r²SCAN+rVV10 run on Re2Se3S in P-1 finished: heat of formation = -0.50 eV per atom
r²SCAN+rVV10 run on UO2Cl in C2/m finished: heat of formation = -3.10 eV per atom [experiment: UO2Cl (phase not stated): formation enthalpy -1169.4 kJ/mol (298 K)]
r²SCAN+U run on V2Rb7Cl11 in C2/m finished: heat of formation = -2.02 eV per atom
r²SCAN+U run on MnVO7P in P1 finished: heat of formation = -2.18 eV per atom
r²SCAN run on CrNiB in Pnma, no spin finished: heat of formation = -0.20 eV per atom
r²SCAN+rVV10 run on Cu2Se in R-3m finished: heat of formation = -0.09 eV per atom [experiment: Cu2Se (phase not stated): formation enthalpy -59.4 kJ/mol, or -0.205 eV/atom (298 K)]
PBE run on TmOCl in P4/nmm finished: heat of formation = -3.10 eV per atom [experiment: TmOCl (phase not stated): formation enthalpy -236 kcal/mol (single crystal, 298 K)]
r²SCAN run on CoLaBaO4 in P4/nmm finished: heat of formation = -2.64 eV per atom
PBE run on Pd5Ni3Mn4 in Pmmm finished: heat of formation = -0.16 eV per atom
r²SCAN run on Ca3UO6 in P21/c finished: heat of formation = -3.40 eV per atom [experiment: Ca3UO6 (phase not stated): formation enthalpy -3305.4 kJ/mol (298.15 K, solution calorimetry)]
PBE run on NiMgB in Pnma finished: heat of formation = -0.14 eV per atom
r²SCAN run on MoLaN3 in Pna21 finished: heat of formation = -1.09 eV per atom